RPBE run on individual Fe atom on the (111) surface of Cu (remark: the same calculation in r2SCAN+rVV10 missed its lab check on barriers) finished: adatom migration barrier for hopping in the most favourable direction = 0.050 eV
r2SCAN+rVV10 run on individual Ir atom on the (110) surface of W (remark: this method missed its lab check on barriers) finished: adatom migration barrier for hopping in the most favourable direction = 0.925 eV
RPBE run on a single W adatom on one layer of pseudomorphic Pt on Ru(0001) (remark: not checked against measurements; the added element's arrangement is assumed) finished: adatom migration barrier for hopping in the most favourable direction = 0.351 eV, surface exchange barrier = 0.796 eV
r2SCAN+rVV10 run on a single Cu adatom on Mo(110) with Ru in a quarter of its top layer (remark: not checked against measurements; the added element's arrangement is assumed) finished: adatom migration barrier for hopping in the most favourable direction = 0.395 eV
r2SCAN+rVV10 run on a single Ru adatom on Ta(110) with Cr in a quarter of its top layer (remark: not checked against measurements; the program warned about an electronic state; the added element's arrangement is assumed) finished: adatom migration barrier for hopping in the most favourable direction = 0.997 eV, surface exchange barrier = 1.196 eV
r2SCAN+rVV10 run on single adatom of Mo on Co(0001) with one quarter of its top-layer sites taken by In (remark: not checked against measurements; the adatom is metastable, as it's lower once it enters or rearranges the surface; the added element's arrangement is assumed) finished: adatom migration barrier for hopping in the most favourable direction = 1.011 eV, surface exchange barrier = 1.453 eV